| formula | case | functional | theoretical smallest direct gap [eV] |
|---|---|---|---|
| BiSbSeTe2 | 2D form, uniaxially strained in-plane by +4.5%, normal to a shortest lattice vector | PBE0@PBE | 1.666 |